DFT results

compound & space group & system & theory & remark & net spin moment [Bohr magnetons per atom] & experiment \\
\hline
FeF2 & P42/mnm & -2% uniaxial strain along [110] & DFT-LDA & not the ground state & 1.3 & FeF2 (amorphous): saturation moment per atom = 1.3 μB (film, approximate; saturated at high field, below 21 K, magnetization) \\
Fe₃Co₂Ni₇ & Pmm2, orthorhombic & biaxial ε_∥ = +1.2%, (001) plane & DFT (PBEsol) & - & 1.3 & - \\
MnP-type FeP & - & applied [100]–[001] shear of +3% & DFT (PBEsol) & - & 0.0 & - \\
VNbTe4 & - & sheet & DFT (PBE) & - & 0.3 & - \\
Cs₂LiMnF₆ & Fm-3m, cubic & - & PBE+U & - & 0.4 & - \\
MnFeNi₂ & Imm2, orthorhombic & biaxial ε_∥ = +0.5%, (001) plane & DFT (PBEsol) & - & 0.0 & - \\
LiMnAs & P4/nmm, tetragonal & biaxial ε_∥ = +0.5%, (001) plane & rSCAN & - & 0.0 & - \\
Fe₃NiB₄ & Imm2, orthorhombic & - & DFT (PBEsol) & - & 0.4 & - \\
Fe3CoPt3Ni & P2/m & - & DFT (PBEsol) & - & 1.5 & - \\
CaVS₃ & P4mm, tetragonal & - & DFT (PBE) & - & 0.2 & - \\
HfWTi₂O₈ & Cmmm, orthorhombic & -3% uniaxial deformation along [100] & DFT (PBEsol) & - & 0.1 & - \\
VF2 & P42/mnm & +1% biaxial strain in the (001) plane, other dimensions held & TPSS & - & 1.0 & - \\
Cr₅P₄I₄ & P3m1, trigonal & - & revPBE & - & 1.0 & - \\
Sc₂BiFeO₆ & R3, rhombohedral & - & DFT (PBEsol) & - & 0.5 & - \\
MoVTe4 & P-6m2 & - & r2SCAN+rVV10 & - & 0.2 & - \\
MnIn₂TiO₆ & P-6m2, hexagonal & -3% uniaxial deformation along [11-20] & revPBE & - & 0.4 & - \\
CrTiCN & R3m, rhombohedral & - & DFT (PBEsol) & doubtful & 0.5 & - \\
Fe₂Co₂Ni & C2/m, monoclinic & P = 5 GPa & DFT (PBE) & - & 1.8 & - \\
Mn2Co2N & Cmmm & - & DFT (PBEsol) & - & 1.4 & - \\
CuBrCl & - & freestanding sheet & DFT (PBEsol) & - & 0.3 & - \\
Mn₂PI & P3m1, trigonal & - & DFT-LDA & - & 0.0 & - \\
TaCrCo₂B₂ & P-62m, hexagonal & - & DFT (PBE) & - & 0.3 & - \\
SrCoNO₂ & P4/mmm, tetragonal & - & SCAN & - & 0.1 & - \\
RuFe2Pt & P4/mmm & +1% biaxial strain in the (001) plane, other dimensions held & DFT (PBEsol) & - & 0.0 & - \\